DFT results

| Formula | Space group | Case | Theory | IP [eV] |
|---|---|---|---|---|
| trigonal CeLi2P2 (10-11) | #164 | terminated by Li over P, from the bulk band edges | HSE06 | 4.6 |
| orthorhombic Mn3Cs2Te4 (001) | #72 | terminated by half a layer of Cs over 2 Te, from the bulk band edges | HSE06 | 2.9 |